DFT results

We ran PBEsol on WSiC2 (space group P3m1) ((0001)-plane biaxial strain: -0.5%) and found that its ΔE vs. the undeformed cell is 0.813 meV per atom and its ⟨σ∥⟩ (tension positive) is -2.299 GPa.

When Hf2CN (space group C2/m) (under uniaxial strain of -1% in the [100] direction) is calculated with PBEsol, the calculated energy gap is 0.0 eV.

We ran PBEsol on Na3SbS3 (space group R3c) and found that its mh* (harmonic average over directions) is 1.605 m_0.

When WMo2 (space group Fmmm) is calculated with PBE (remark: doubtful: it includes the strain energy of another functional's geometry), the ΔEf is 0.0 eV/atom.